First-principles data

| formula | symmetry | case | method | remark | E − E$_{bulk}$ per atom at 0 K [eV per atom] | excess energy normalized by the nominal surface area at 0 K [J/m2] |
|---|---|---|---|---|---|---|
| Al$_{3}$Ir | P6$_{3}$/mmc, hexagonal | substrate-free layer, 0.85 nm thick, parallel to the (11$\bar{2}$0) plane, number of atomic layers N = 4 | RPBE on rescaled r²SCAN geometries | not checked against measurements | 0.261 | 1.14 |